DFT results

Compound  Space group  System  Functional  Formation energy [eV per atom]
yttrium lutetium bismuth oxide YLuBi$_{2}$O$_{8}$  #5  periodic 1/1 multilayer  PBEsol  -2.07